Within r²SCAN, CsSeH (I4/m) is found to have a computed E$_{g}$ (direct) of 3.45 eV.

Bi2AlS4Cl (C2/m, no. 12) was studied in HSE06+D3, where its computed E$_{g}$ (direct) equals 2.43 eV, its calculated density equals 6.04 g/cm^3 and its ΔE vs. competing phases equals 4 meV/atom.

Within r²SCAN, La2NiWO6 (P21/c) is found to have a computed E$_{g}$ (direct) of 0.37 eV.

Within r²SCAN+U, MnBeMgO$_{4}$ (Pnma) is found to have a computed E$_{g}$ (direct) of 2.53 eV.

Ca$_{2}$SrPN (Pnma) was studied in r²SCANh, where its computed E$_{g}$ (direct) equals 1.88 eV, its calculated density equals 3.14 g/cm^3 and its ΔE vs. competing phases equals 16 meV/atom.

Within r²SCAN+U, Na3VF6 (P21/c) is found to have a computed E$_{g}$ (direct) of 1.85 eV.

CrTl$_{3}$Cl$_{5}$ (C2/c) was studied in r²SCAN+U+rVV10, where its computed E$_{g}$ (direct) equals 1.99 eV.

Cs2PdAs2 (Cmcm) was studied in HSE06, where its computed E$_{g}$ (direct) equals 1.77 eV.